* amorphous-phase InGaZnO4, H atom (neighbours Zn at 1.59 Å (which has 4 O), In at 2.15 Å (4 O); nearest O at 2.61 and 2.62 Å) at interstitial H (charge -1; as H on metal; nearest metals Zn at 1.6 Å, In at 2.1 Å, Zn at 2.8 Å, In at 3.0 Å and Ga at 3.3 Å): LAK on r2SCAN geometries (remark: such values missed their lab check, which had only other elements; a learned potential made the glass; usually not the lowest form at this charge) quadrupole coupling C_Q of ²H 0.068 MHz, field-gradient asymmetry η 0.17